We ran DD-PBE0 on HSE06 geometries on Sr replacing Zr (Sr_Zr) in monoclinic zirconia in P21/c (charge -1, spin 1/2, about C1 symmetry, nucleus: Sr with 7 O at 2.29 to 2.49 Å, part of the defect, 2.38 Å from the atom with the most spin) (remark: this charge is never the stable one; the isotropic part lacks core polarization) and found that its isotropic ⁸⁷Sr hyperfine coupling constant is -16.5 MHz and its axial part (A∥ − A_iso)/2 of the ⁸⁷Sr hyperfine interaction is -5.29 MHz.
We ran PBEsol on ruthenium (Ru) in Fm-3m (in uniaxial strain normal to (111), lateral lattice held) (remark: not checked against measurements; in r2SCAN an instability sets in before the peak) and found that its theoretical strength σth without Poisson contraction (uniaxial strain, first Cauchy stress peak) is 56.7 GPa and its engineering tensile strain at peak stress is 21 %.
When the cleavage of the Si–O bond in Si(CH2CH2CF3)(CH3)2-OSiH3 (a model cluster for a silylated oxide or low-k dielectric) by aqueous HF2⁻ (3 further explicit waters, etchant at 1 mol/L, associative path) is calculated with ωB97M-V/SMD//B3LYP-D4 (remark: this method missed its lab check), the maximum Gibbs energy rise from the reactants or any minimum to a later transition state at 25 °C is 84.4 kJ mol⁻¹, the log10 of the pseudo-first-order Eyring rate constant per bond in s⁻¹ at 25 °C and 1 mol/L etchant is -2.0 and the decimal logarithm of the second-order Eyring rate coefficient per bond in dm³ mol⁻¹ s⁻¹ at 25 °C and infinite dilution is -2.0.
When Ir(acac)(CO)2 adsorbed on Ir(111) precovered with 15.5 Zn per nm² (1.61 nm² cell, acac: acetylacetonate) is calculated with RPBE//rev-vdW-DF2 (remark: the same calculation in rev-vdW-DF2 missed its lab check on clean surfaces), the ΔE_ads (negative for stable adsorption) is 0.42 eV.
We ran RPBE-D3//r²SCAN+rVV10 on atomic N adsorbed on hydroxylated tetragonal SrTiO3(001), SrO-ended, with 3.3 OH that bridge two Sr and 3.3 lattice OH per nm² (coverage 0.83 per nm²) (remark: not checked against measurements; the real surface's reconstruction is left out; the surface is metastable, as it has a lower form; a bond of the surface opens) and found that its binding energy to the surface (negative if bound) is -1.97 eV and its E(adsorbate/surface) − E(surface) − ½E(N2) is 3.09 eV.
We ran TASK on a Si vacancy near the interface of pseudomorphic Si0.75Ge0.25 on Si(001) (3.4 Å into the Si0.75Ge0.25 from interface 1) (remark: one site in one model; one charge is only metastable; the same calculation in HSE06 missed its lab check) and found that its +2/+1 CTL relative to the Si0.75Ge0.25 VBM is -0.35 eV.
When a Zn atom (bonded to 3 O; to 4 O without the defect; 2.42 Å from the defect) at an O vacancy holding one H (charge +1; as H on metal; the missing O was bonded to 1 Ga and 2 Zn; nearest metals Ga at 1.8 Å, Zn at 1.9 Å, Zn at 2.4 Å, Zn at 3.3 Å and Zn at 3.6 Å) in amorphous Ga-Zn-O with Ga:Zn = 1:5 is calculated with LAK on r²SCAN geometries (remark: such values missed their lab check; a learned potential made the glass), the ⁶⁷Zn quadrupolar coupling constant C_Q is -58.1 MHz.
When an O atom (bonded to 3 In and 1 Zn; 3.03 Å from the defect) at an O vacancy (charge +2; the missing O was bonded to 3 In and 1 Zn; nearest metals In at 2.2 Å, Zn at 2.2 Å, In at 2.5 Å, In at 2.5 Å and Zn at 3.2 Å) in amorphous In-Zn oxide (In:Zn = 1:2) is calculated with HSE06 on r²SCAN geometries (remark: such values missed their lab check; a learned potential made the glass; includes a lasting rearrangement of the glass), the ¹⁷O quadrupole coupling C_Q (eQV_zz/h) is -1.48 MHz.
When argon trapped by the rhodium vacancy in rhodium aluminide (RhAl) in Pm-3m is calculated with PBEsol on rescaled r²SCAN geometries (remark: not checked against measurements; the small cell strains the interstitial, raising its energy), the log10 of the vacancy concentration per host atom required to trap 50% of the Ar at 100 °C is -82.7, the log10 of the vacancy concentration per host atom required to trap 50% of the Ar at 400 °C is -45.7 and the log10 of the vacancy concentration per host atom required to trap 50% of the Ar at 800 °C is -28.6.
We ran rev-vdW-DF2 on the band of the bend of OH bonded to Si and Zr (one mode per cell) at the reacting site after the step Zr-O-H* + HfCl4 → Zr-O-HfCl3* + HCl (earlier: ZrCl4 binds at O-H and loses Cl as HCl, then H2O replaces the grafted group's Cl with OH, releasing HCl (three times)) on α-cristobalite SiO2(101) with 4.9 single silanols per nm² (1.6 nm² cell) (remark: such values missed their lab check in r2SCAN+rVV10; the product may have lower forms) and found that its harmonic frequency is 1081 cm^-1.
When a •Ge≡Si3 dangling-bond center close to the SiO2/relaxed Si0.75Ge0.25(001) interface (0.5 Å into the Si0.75Ge0.25 from interface 2, total charge +1, reaction: Ge-H + H in a bond of the channel → bare Ge + H2) is calculated with HSE06 (remark: one path at one site in one model; may include a change elsewhere in the stack; this method missed its lab check), the backward barrier is 0.67 eV.
When a self-supporting film (orientation (110), thickness 1.13 nm) of zirconium nitride (ZrN) in Fm-3m (7 atomic layers, 300 K, current along [1-10], by projection on atomic spheres) is calculated with r²SCAN (remark: magnetic here, unlike the bulk, perhaps spuriously), the fraction of the ballistic conductance carried by layer 1 from the top (Zr/N) is 18.1 %, the fraction of the ballistic conductance carried by layer 2 from the top (Zr/N) is 10.5 %, the fraction of the ballistic conductance carried by layer 3 from the top (Zr/N) is 13.7 % and the fraction of the ballistic conductance carried by layer 4 from the top (Zr/N) is 15.3 %.
We ran rev-vdW-DF2 on substitutional Ag at the Ni site 3.3 Å below the Ni/Si-terminated NiSi(010) surface (axes b < a < c) and found that its Δz of Ag from the topmost clean-surface atoms (positive outward) is -3.24 Å, its Δr(Ag) relative to the lattice site is 0.10 Å, its closest silver–silicon contact distance is 2.42 Å, its closest silver–nickel contact distance is 2.68 Å, its q_Bader(Ag) is -0.47 e and its maximum host-atom displacement is 0.24 Å.
When CH3N(CH3)CH2C(CH3)O adsorbed on Al/Cu-terminated θ-CuAl2(101) is calculated with r²SCAN+rVV10//rev-vdW-DF2 (remark: the same calculation in rev-vdW-DF2 missed its lab check on binding energies), the harmonic ΔG_ads at 200 °C, 10 Pa is -0.79 eV, the harmonic ΔG_ads at 300 °C, 10 Pa is -0.46 eV and the harmonic ΔG_ads at 400 °C, 10 Pa is -0.14 eV.
We ran HISS on a Si vacancy near the interface of SiO2 on the polar faces of 4H-SiC (model 3) (0.6 Å into the 4H-SiC from interface 1, the Si face, (0001), of 4H-SiC against SiO2, at a site bonded to 3 C + 1 O) (remark: one site in one model; includes a wider rearrangement of the stack; the same calculation in HSE06 missed its lab check) and found that its U_eff = E(q+1) + E(q−1) − 2E(q) at q = -2 is 0.95 eV and its U_eff = E(q+1) + E(q−1) − 2E(q) at q = -3 is 0.69 eV.
When a C interstitial (C_i) in beta-silicon nitride in P63/m (charge -2, no free-carrier scattering, 1e20 defects/cm³, averaged over directions) is calculated with PBEsol (partly with r²SCAN force constants) + T-matrix and Boltzmann transport (remark: the same calculation in r2SCAN missed its lab check on dopants that give free carriers; the defect's scattering is probably a little low; this method makes the pure crystal's conductivity far too high; a defect's relative effect may be much too large), the phonon thermal conductivity degradation (T = 300 K) is 55 %.
When an As atom (bonded to 3 H, and to Ga of the surface) of intact adsorbed AsH3 on bare GaAs(110) (coverage 0.74 per nm²) is calculated with r²SCAN ΔSCF on r²SCAN+rVV10 geometries (remark: not checked against measurements), the As 3d5/2 chemical shift referenced to the arsenic atom bonded to 3 H in the free AsH3 molecule is -0.79 eV, the initial-state part of BE(As 3d5/2) − BE(3d5/2 of As bonded to 3 H in AsH3 gas) is 1.66 eV and the final-state effect on the As 3d5/2 core-electron binding energy shift from As bonded to 3 H in gaseous AsH3 is -2.45 eV.
When a single Nb adatom on Ag(100) is calculated with transition-state theory on RPBE with r²SCAN+rVV10's prefactor (remark: the same calculation in r2SCAN+rVV10 missed its lab check on barriers), the k_hop per path along the easiest direction (T = 25 °C) is 290 s⁻¹, the k_hop per path along the easiest direction (T = 100 °C) is 29000 s⁻¹, the k_hop per path along the easiest direction (T = 250 °C) is 5.6e+06 s⁻¹ and the k_hop per path along the easiest direction (T = 400 °C) is 1e+08 s⁻¹.
When a surface F atom (bonded to Hf; 0.9 Å above the adsorbate-free surface's top heavy atom) beside reacted F2 (split into 2 × F (on Hf)) on fluorine-terminated m-HfO2(001) with a bridging F density of 7.6 nm⁻² (coverage 0.95 per nm²) is calculated with PBEsol ΔSCF on r²SCAN+rVV10 geometries (remark: its lab check passed, but had no case like this; one of several forms of this termination; the surface is metastable, as it has a lower form; other products may be lower), the F 1s binding energy (referenced to the vacuum level of the adsorbate-free surface, calibrated to one measured line) is 690.37 eV.
We ran ωB97M-V//ωB97X-D3(BJ) on the gas-phase protolysis Ir(EtCp)(CO)2 + HI → IrI(CO)2 + EtCpH (EtCpH: 1-ethylcyclopentadiene) and found that its Eckart tunnelling correction κ for the highest-energy TS at 100 °C is 1.7, its Eckart tunnelling correction κ for the highest-energy TS at 200 °C is 1.4, its Eckart tunnelling correction κ for the highest-energy TS at 300 °C is 1.3 and its Eckart tunnelling correction κ for the highest-energy TS at 400 °C is 1.2.
We ran r²SCAN+rVV10 on rev-vdW-DF2 geometries on an ordered monolayer of C6H6O (R-OH → RO* + H*, R = phenyl, H* on a surface anion) on unmodified AlN (10-10) surface (2.59 molecules per nm², 2 per cell) (remark: this kind of calculation missed its lab check; such changes were mostly too negative) and found that its work function shift relative to the uncoated surface, from the vacuum potential step in the absence of band bending is -0.81 eV.
We ran PBEsol + Kubo-Greenwood on Ti randomly substituted for Sc in scandium trialuminide (Al3Sc) in Pm-3m (2.9 per 100 lattice sites, or 12% of the Sc sites, atoms at rest, averaged over directions) (remark: over 15% unsure, as the sampled cells differ; the extrapolation to zero broadening is over 20% unsure) and found that its ρ0 is 6.6 μΩ-cm and its residual electrical resistivity normalized by defect concentration is 2.3 μΩ cm per % of sites.
When one CH4 molecule in amorphous-phase TiSi2O6 (at one cell's bottleneck, in a ring of 1 Ti, 7 Si and 8 O atoms, centred 1.74 Å from the nearest atom of the undisturbed glass, closest contact H to O 2.19 Å) is calculated with r²SCAN+rVV10 (remark: a learned potential made the glass), the jump length across the barrier is 6.2 Å, the maximum net displacement of a glass atom in the jump over the barrier is 0.7 Å, the single-hop migration barrier from the shallower site (coarser settings) is 1.57 eV and the barrier height of that single hop above the lower of its two minima, at coarser numerical settings is 1.73 eV.
When a self-supporting film (orientation (111), thickness 1.09 nm) of Al2Sc in Fd-3m (9 atomic layers, both faces Al-terminated and cut 1.64 Å above the next Sc layer) is calculated with RPBE on rescaled r²SCAN geometries (remark: this method missed its lab check on elements' work functions), the work function Φ is 4.22 eV.
When the reaction Ni(Me-amd)* → Ni(CH3NC(CH3)NCH2)* + H* on Al-terminated NiAl(100) (Me-amd: N,N'-dimethylacetamidinate) is calculated with rev-vdW-DF2 (remark: this method puts whole depositions too far uphill), the reaction energy E_rxn, non-interacting separate adsorbates is -0.15 eV.
We ran HSE06 on near-interface Si dangling bond (back bonds: 2 Si, 1 O) in HfSiO4 on Si(001) (0.7 Å into the Si from interface 1, the upper (001) face of Si against HfSiO4, total charge 0, reaction: Si• + HF → Si-F + H) (remark: one path at one site in one model; the released atom ends up bonded, not free; not checked against measurements) and found that its relative energy of the initial state (zero: separated neutral dangling bond and HF gas molecule) is -0.13 eV, its ΔETS vs. DB⁰ + HF(g) is 0.86 eV and its relative energy of the final state (zero: separated neutral dangling bond and HF gas molecule) is -0.93 eV.
When an O atom (neighbours Ga at 1.85 Å (which has 4 O), Ga at 1.86 Å (4 O), Ga at 2.04 Å (5 O)) in amorphous Ga-Zn oxide (Ga:Zn = 5:1) (defect-free, quenched sample 7, 1 eV broadening, energy scale calibrated to ZnO's measured peak) is calculated with LAK with a full core hole on r²SCAN geometries (remark: such values missed their lab check; a learned potential made the glass), the E_onset (O K-edge, σ = 0.25 Mb) is 532.67 eV, the centroid energy of the O K-edge absorption spectrum between 528 and 548 eV is 538.76 eV, the energy of the 1st of 3 peaks in the oxygen K-edge X-ray absorption spectrum is 534.4 eV, the O K-edge photoabsorption peak location (no. 2 of 3) is 538.0 eV and the E_peak (O K-edge absorption, peak 3 of 3) is 544.9 eV.
We ran HISS on Ga on Ge's site next to In on Ge's site in diamond-cubic Ge in Fd-3m (net spin 1 μB at charge -1 and 0 μB at charge -2) (remark: the pair isn't bound at some charges; such values missed their lab check) and found that its energy released on relaxing charge state -1 from the equilibrium geometry of charge state -2 to its own is 0.17 eV, its Huang-Rhys parameter for charge state -1, from the relaxed geometry of charge state -2 is 10, its effective vibrational energy ħΩ of the charge -1 state along the -1/-2 configuration coordinate is 17 meV, its energy released on relaxing charge state -2 from the equilibrium geometry of charge state -1 to its own is 0.20 eV, its Huang-Rhys parameter for charge state -2, from the relaxed geometry of charge state -1 is 10 and its effective vibrational energy ħΩ of the charge -2 state along the -1/-2 configuration coordinate is 20 meV.
We ran rev-vdW-DF2 on the reaction Cu(P(CH3)3)(Cp)* + O* → Cu(P(CH3)3)* + cyclo[CH(O)CHCHCHCH]* on Cu(111) (remark: this method missed its lab check; only an estimate, as no saddle converged) and found that its barrier height from the separately adsorbed reactants is 0.41 eV.
When a ferroelectric Pca2_1 Hf0.5Zr0.5O2(001) film sandwiched between O-terminated IrO2(100) electrodes under short-circuit conditions (8 cation planes thick, ordered alloy, rutile IrO2 strained to fit the film, abrupt single-domain model, polarization counted from cubic fluorite, with 1/2 N added for each outermost cation at its top interface) is calculated with RPBE on r²SCAN+rVV10 geometries (remark: not checked against measurements; an electrode reconstructed), the ΔΦBn (mean of top and bottom interfaces, up minus down polarization) is 0.80 eV and the energy asymmetry between the polar states, E(Pup) − E(P_down) is -0.12 J/m2.
When interstitial N in C in Fd-3m (charge -1, C2v symmetry) is calculated with r²SCAN, the minimum N-C bond distance at the defect site is 1.273 Å and the total spin magnetic moment is 0 μB.
When a Si atom (bonded to 1 F at 1.60 Å, 1 O at 1.62 Å, 1 Si at 2.32 Å and 1 Ge at 2.37 Å; bonded to the added F; 0.5 Å into the Si0.5Ge0.5 from the Si0.5Ge0.5/SiO2 interface at the channel's lower face) at a Si dangling bond (backed by one Ge, one O and one Si) with added F (charge 0; 0.2 Å into the amorphous SiO2 from the Si0.5Ge0.5/SiO2 interface at the channel's lower face) in a stack of HfO2/SiO2/strained-Si0.5Ge0.5(001) stack (Si in-plane lattice parameter) is calculated with HSE06 ΔSCF (remark: atoms' shifts narrowly missed their lab check; one small model of the interface; the alloy is an ordered stand-in; the frozen core made Si's shifts 12% too large in test molecules), the Si 2p core-level shift relative to the same atom in the defect-free structure is 0.84 eV.